DFT results

(0001)-oriented hexagonal La2O3 with a hydroxylated surface carrying 10.0 OH sites per nm², surface O atom (bonded to 2 La, and to Hf of the adsorbate; 0.2 Å below the adsorbate-free surface's top heavy atom; one of 2 alike) beside the adsorbed product of the step O-H* + O-Hf(NEtMe)3* → (O)2Hf(NEtMe)2* + HNEtMe (earlier: Hf(NEtMe)4 binds at O-H and loses NEtMe as HNEtMe), coverage 0.83 per nm²; r²SCAN+rVV10 (remark: one of several forms of this termination; the surface is metastable, as it has a lower form; the product may have lower forms); smallest bonded O–La distance 2.45 Å; length of the longest oxygen–lanthanum bond 2.47 Å; O–Hf bond length to the adsorbate 1.96 Å